FeSnPb2O6 (R-3), R-3 order with 100% unlike pairs by PET-OMat-S (machine-learned potential) (remark: doubtful: it includes the strain energy of another functional's geometry) => energy difference ΔE with respect to the R3 ordered configuration -0.278 meV/atom